Computed values

Calculations on TaMnTe4 [P2/m] with vdW-DF-cx yield a density of electronic states g(E) within roughly 0.2 eV on either side of the Fermi level of 0.531 states/eV per atom, a spin polarization around the Fermi energy of 22.21 % and a highest spin magnetic moment among all atomic sites of 3.691 μB.
Calculations on monoclinic BrClH2Na4O2 [Pm] (ε_[010] = -2%, uniaxial) with DFT (PBEsol) yield an energy difference ΔE with respect to the unstrained lattice of 1.181 meV per atom and a uniaxial stress (+ tensile, − compressive) of -1.208 GPa.
Calculations on monoclinic As4GaIn3 [P2/m] with PET-OMAD-S (machine-learned potential) yield a wavenumber of the lowest-lying optical phonon at the Brillouin zone centre (negative if imaginary) of 16.76 1/cm.
With PET-MAD-S 1.6+D3(BJ) (machine-learned potential), we obtain for orthorhombic CCsN [Pmmn] (remark: without LO-TO splitting) a highest Γ-point phonon frequency of 2092 1/cm.